| Formula | System | Functional | Integrated spin density on the atoms of reactant 1 |
|---|---|---|---|
| NiCl<sub>2</sub> + SiHCl<sub>3</sub> → Ni(SiCl<sub>3</sub>)Cl + HCl silylation transition state in the gas phase | triplet pathway | ωB97X-D3(BJ) | 1.72 |